Calculated properties

Compound, Case, Method, Remark, "Bottom of the ALD process temperature window, scan of 50–400 °C [°C]"
plasma-free ALD of Co from dicarbonyl(cyclopentadienyl)cobalt and H2O2 on Co(0001), "doses: 10 Pa for 2 s then 100 Pa for 10 s, with 5 s purges", a mean-field microkinetic model on RPBE//rev-vdW-DF2 (worse than guessing on published processes), "this model missed its lab check; the model has no sink for the precursor's carbon, so any that stays limits growth", 350